First-principles data

At the LDA+SOC level, Ir1 Te2 Tl1 in P-3m1, trigonal shows a ΔH_f of -0.16 eV per atom.
According to HSE06, TlLaF4 in P4/mmm (remark: doubtful: it includes the strain energy of another functional's geometry) has a ΔH_f of -3.50 eV per atom.